Relaxed structures from a DFT study of the etch step (*N)2(*NH)Si(NH2) + HF(g) + HF(g) → (*N)2SiF(NH2)···*NH2 + HF(g) (HF adding across the Si-N back bond (to *NH), with a second HF as the proton's relay) on amorphous Si3N4 with 4.3 NH2 and 4.3 NH per nm²

They can include metastable forms, forms that only their symmetry keeps from distorting, and reference structures, such as a clean host or a free molecule. Many lattices were held, and may come from another functional. Learned potentials proposed many of the starting structures, and made any amorphous part.

A slab (28 H, 46 N and 31 Si atoms), relaxed in r2SCAN+rVV10 with the first 39 atoms held:
105
Lattice="10.7284 0 0 0.5929 10.8538 0 0 0 25" pbc="T T F"
H 2.188 4.547 6
H 5.754 2.33 6.18
H 10.494 4.261 6.169
H 3.997 7.335 6.398
H 6.981 8.052 6.418
H 3.483 2.948 6.589
H 6.258 10.457 6.727
H 5.228 4.859 6.786
Si 1.007 4.577 6.898
H 1.956 8.568 7.009
H 10.335 1.802 7.179
N 3.734 6.919 7.282
Si 5.192 1.868 7.478
N 3.711 2.662 7.536
N 8.811 6.255 7.483
H 2.967 10.382 7.474
N 5.474 0.144 7.553
H 8.732 0.884 7.606
H 11.187 8.916 7.608
N 0.959 6.191 7.706
Si 7.428 7.49 7.714
N 8.138 0.096 7.828
Si 4.791 5.75 7.882
Si 2.231 7.385 7.867
N 10.335 8.554 8.019
N 1.193 3.546 8.275
Si 10.277 6.88 8.401
N 3.258 10.443 8.433
Si 10.619 2.415 8.501
N 6.178 6.616 8.522
Si 6.697 0.455 8.707
N 6.376 2.136 8.839
Si 2.889 3.427 8.774
Si 9.291 9.658 8.783
Si 8.696 4.95 8.914
N 7.897 8.588 8.904
N 9.094 3.269 8.985
N 3.942 4.813 9.137
N 2.371 7.853 9.543
Si 2.262 0.795 9.617
N 0.541 1.136 9.558
Si 3.484 9.262 9.63
Si 7.498 3.028 9.839
N 9.795 5.969 9.783
N 7.277 4.742 9.898
N 3.08 2.26 9.997
N 4.979 8.625 9.996
Si 6.637 8.919 10.038
Si 6.422 6.2 10.215
N 7.102 10.531 10.344
N 9.648 10.522 10.314
Si 3.923 5.09 10.826
N 3.425 10.559 10.811
Si 10.532 0.267 10.898
Si 1.965 7.062 11.102
N 7.031 7.591 11.099
N 5.011 6.283 11.249
N 2.299 5.336 11.283
Si 10.029 5.747 11.439
N 7.794 2.455 11.458
Si 8.428 10.337 11.508
Si 3.654 2.448 11.623
N 4.64 3.788 11.599
Si 4.701 7.945 11.612
N 0.965 9.675 11.605
N 10.507 4.113 11.786
N 11.108 7.047 11.753
N 3.035 7.986 12.143
N 4.738 1.269 12.252
N 10.501 1.356 12.264
Si 9.446 2.756 12.274
Si 4.373 10.705 12.27
Si 1.426 4.235 12.364
Si 10.638 8.57 12.417
N 8.961 8.858 12.367
Si 6.457 1.77 12.547
H 5.118 4.001 12.473
N 8.743 6.038 12.53
Si 7.916 7.514 12.541
N 2.219 2.703 12.575
N 5.257 9.277 12.588
Si 2.139 9.358 12.837
N 7.388 0.382 12.897
H 8.482 5.292 13.165
Si 1.28 1.392 13.266
N 2.937 10.817 13.325
H 5.787 9.13 13.442
H 7.896 10.677 13.734
N 6.23 2.898 13.818
N 9.083 3.188 13.923
N 0.859 8.793 13.869
N 1.295 4.844 13.994
N 7.018 7.637 14.026
H 0.926 5.789 14.05
H 7.068 3.318 14.208
H 6.319 6.92 14.191
H 9.846 3.751 14.295
H 8.986 2.38 14.532
H 5.515 2.699 14.503
H 2.162 4.812 14.52
H 0.962 8.129 14.622
H 7.609 7.695 14.847
N 0.86 1.679 14.905
H 0.807 2.644 15.205
H 1.397 1.132 15.563

A slab (2 F, 30 H, 46 N and 31 Si atoms), relaxed in r2SCAN+rVV10 with the first 39 atoms held:
109
Lattice="10.7284 0 0 0.5929 10.8538 0 0 0 25" pbc="T T F"
H 2.188 4.547 6
H 5.754 2.33 6.18
H 10.494 4.261 6.169
H 3.997 7.335 6.398
H 6.981 8.052 6.418
H 3.483 2.948 6.589
H 6.258 10.457 6.727
H 5.228 4.859 6.786
Si 1.007 4.577 6.898
H 1.956 8.568 7.009
H 10.335 1.802 7.179
N 3.734 6.919 7.282
Si 5.192 1.868 7.478
N 3.711 2.662 7.536
N 8.811 6.255 7.483
H 2.967 10.382 7.474
N 5.474 0.144 7.553
H 8.732 0.884 7.606
H 11.187 8.916 7.608
N 0.959 6.191 7.706
Si 7.428 7.49 7.714
N 8.138 0.096 7.828
Si 4.791 5.75 7.882
Si 2.231 7.385 7.867
N 10.335 8.554 8.019
N 1.193 3.546 8.275
Si 10.277 6.88 8.401
N 3.258 10.443 8.433
Si 10.619 2.415 8.501
N 6.178 6.616 8.522
Si 6.697 0.455 8.707
N 6.376 2.136 8.839
Si 2.889 3.427 8.774
Si 9.291 9.658 8.783
Si 8.696 4.95 8.914
N 7.897 8.588 8.904
N 9.094 3.269 8.985
N 3.942 4.813 9.137
N 2.371 7.853 9.543
Si 2.272 0.798 9.614
N 0.548 1.135 9.551
Si 3.482 9.26 9.63
Si 7.494 3.038 9.829
N 9.805 5.957 9.788
N 7.268 4.742 9.879
N 3.071 2.271 10.011
N 4.977 8.628 9.987
Si 6.632 8.924 10.031
Si 6.421 6.203 10.218
N 7.102 10.537 10.338
N 9.646 10.542 10.304
Si 3.909 5.099 10.822
N 3.44 10.566 10.803
Si 10.543 0.244 10.875
Si 1.958 7.067 11.112
N 7.012 7.606 11.096
N 5.006 6.281 11.24
N 2.282 5.338 11.275
N 7.804 2.487 11.467
Si 10.01 5.753 11.456
Si 8.428 10.346 11.499
Si 3.652 2.458 11.636
N 4.635 3.799 11.604
Si 4.712 7.943 11.609
N 0.977 9.662 11.585
N 11.103 7.044 11.782
N 10.504 4.117 11.862
N 3.042 7.993 12.135
N 10.512 1.342 12.244
Si 9.463 2.742 12.209
N 4.743 1.277 12.252
N 8.964 8.877 12.337
Si 4.394 10.699 12.256
Si 1.454 4.283 12.433
Si 10.636 8.58 12.429
Si 6.448 1.792 12.548
H 5.059 4.06 12.489
N 8.652 6.01 12.451
Si 7.913 7.531 12.532
N 2.229 2.717 12.62
N 5.273 9.276 12.582
Si 2.148 9.354 12.834
N 7.392 0.406 12.891
Si 1.302 1.377 13.208
H 8.638 5.526 13.349
N 2.956 10.822 13.299
H 5.79 9.098 13.443
H 7.812 10.661 13.689
N 6.235 2.856 13.87
N 0.855 8.848 13.869
N 9.116 2.867 13.993
N 1.51 4.982 13.995
N 7.086 7.712 14.042
H 6.793 3.654 14.147
H 0.935 5.789 14.21
H 8.452 2.143 14.273
H 6.546 6.9 14.331
H 5.382 2.791 14.404
H 8.773 3.79 14.405
H 10.023 2.628 14.473
H 0.887 8.197 14.643
N 0.764 1.72 14.834
H 1.516 4.355 14.787
H 7.766 7.866 14.784
F 8.219 5.022 15.025
H 0.336 0.892 15.246
H 9.165 5.991 15.243
F 9.846 6.726 15.281
H 1.527 1.984 15.448

A slab (28 H, 46 N and 31 Si atoms), relaxed in r2SCAN+rVV10 with the first 39 atoms held:
105
Lattice="10.7284 0 0 0.5929 10.8538 0 0 0 25" pbc="T T F"
H 2.188 4.547 6
H 5.754 2.33 6.18
H 10.494 4.261 6.169
H 3.997 7.335 6.398
H 6.981 8.052 6.418
H 3.483 2.948 6.589
H 6.258 10.457 6.727
H 5.228 4.859 6.786
Si 1.007 4.577 6.898
H 1.956 8.568 7.009
H 10.335 1.802 7.179
N 3.734 6.919 7.282
Si 5.192 1.868 7.478
N 3.711 2.662 7.536
N 8.811 6.255 7.483
H 2.967 10.382 7.474
N 5.474 0.144 7.553
H 8.732 0.884 7.606
H 11.187 8.916 7.608
N 0.959 6.191 7.706
Si 7.428 7.49 7.714
N 8.138 0.096 7.828
Si 4.791 5.75 7.882
Si 2.231 7.385 7.867
N 10.335 8.554 8.019
N 1.193 3.546 8.275
Si 10.277 6.88 8.401
N 3.258 10.443 8.433
Si 10.619 2.415 8.501
N 6.178 6.616 8.522
Si 6.697 0.455 8.707
N 6.376 2.136 8.839
Si 2.889 3.427 8.774
Si 9.291 9.658 8.783
Si 8.696 4.95 8.914
N 7.897 8.588 8.904
N 9.094 3.269 8.985
N 3.942 4.813 9.137
N 2.371 7.853 9.543
Si 2.26 0.793 9.617
N 0.538 1.138 9.563
Si 3.486 9.26 9.628
Si 7.496 3.03 9.837
N 9.803 5.961 9.787
N 7.273 4.741 9.89
N 3.076 2.26 9.996
N 4.979 8.624 9.999
Si 6.638 8.915 10.039
Si 6.423 6.199 10.216
N 7.099 10.53 10.343
N 9.642 10.521 10.315
Si 3.916 5.1 10.822
N 3.426 10.557 10.808
Si 10.522 0.269 10.898
Si 1.96 7.07 11.1
N 7.04 7.587 11.096
N 2.29 5.347 11.262
N 5.012 6.285 11.25
Si 10.039 5.741 11.449
N 7.788 2.46 11.457
Si 8.421 10.338 11.51
Si 3.652 2.449 11.62
N 4.63 3.793 11.595
Si 4.696 7.945 11.615
N 0.963 9.683 11.608
N 10.53 4.111 11.828
N 11.107 7.056 11.758
N 3.03 7.994 12.143
N 4.739 1.269 12.239
N 10.477 1.354 12.271
Si 9.433 2.775 12.276
Si 4.377 10.705 12.262
Si 1.468 4.263 12.393
Si 10.634 8.577 12.419
N 8.956 8.863 12.374
Si 6.447 1.776 12.541
H 5.08 4.027 12.474
N 8.726 6.019 12.51
Si 7.92 7.505 12.54
N 2.222 2.695 12.577
N 5.261 9.276 12.587
Si 2.141 9.369 12.836
N 7.383 0.391 12.897
Si 1.268 1.4 13.223
H 8.592 5.319 13.234
N 2.941 10.832 13.315
H 5.759 9.112 13.457
H 7.846 10.67 13.719
N 6.197 2.861 13.837
N 9.003 3.207 13.908
N 1.614 4.988 13.947
N 0.855 8.816 13.874
H 1.321 5.95 14.047
N 7.039 7.632 14.035
H 6.909 3.489 14.176
H 6.414 6.865 14.26
H 8.55 2.451 14.415
H 5.36 2.814 14.395
H 9.854 3.422 14.422
H 0.959 8.15 14.627
H 1.345 4.429 14.746
N 0.788 1.843 14.829
H 7.632 7.805 14.838
H 10.753 1.28 15.188
H 1.557 1.768 15.487
